Simulation summary

Si₂CGe (#186) by DFT-PBEsol → ρph(300 K) in the ab plane 38.50 micro-ohm cm, ρc (phonon-limited, 300 K) 82.51 micro-ohm cm, λ 0.492, 300 K electron mean free path 5.472 nm
In2AlP3 (P-3m1), -3% biaxial strain in the (0001) plane by DFT-r2SCAN → ρph(300 K) in the ab plane 44.20 micro-ohm cm, ρc (phonon-limited, 300 K) 57.08 micro-ohm cm, λ 1.006, 300 K electron mean free path 3.104 nm
CaCd₄Zn₂ (#139) by DFT-r2SCAN → ρph(300 K) in the ab plane 17.23 micro-ohm cm, ρc (phonon-limited, 300 K) 16.18 micro-ohm cm, λ 0.464, 300 K electron mean free path 9.583 nm
TiPtCu₂ (#139) by DFT-r2SCAN → ρph(300 K) in the ab plane 37.31 micro-ohm cm, ρc (phonon-limited, 300 K) 89.97 micro-ohm cm, λ 0.829, 300 K electron mean free path 4.230 nm
Ti₄RuCu (#123), lattice fixed to that of Ti₄RuAg by DFT-PBEsol → ρph(300 K) in the ab plane 16.72 micro-ohm cm, ρc (phonon-limited, 300 K) 45.27 micro-ohm cm, λ 0.233, 300 K electron mean free path 8.281 nm
Hf₂ZnN (#166) by DFT-r2SCAN → ρph(300 K) in the ab plane 22.57 micro-ohm cm, ρc (phonon-limited, 300 K) 34.38 micro-ohm cm, λ 0.408, 300 K electron mean free path 6.548 nm
SrSn₂ (#164) by DFT-PBEsol (remark: doubtful) → ρph(300 K) in the ab plane 50.62 micro-ohm cm, ρc (phonon-limited, 300 K) 124.4 micro-ohm cm, λ 0.205, 300 K electron mean free path 16.60 nm
ZnLaSn (#129), lattice fixed to that of MgLaSn by DFT-r2SCAN → ρph(300 K) in the ab plane 126.2 micro-ohm cm, ρc (phonon-limited, 300 K) 329.1 micro-ohm cm, λ 1.352, 300 K electron mean free path 1.503 nm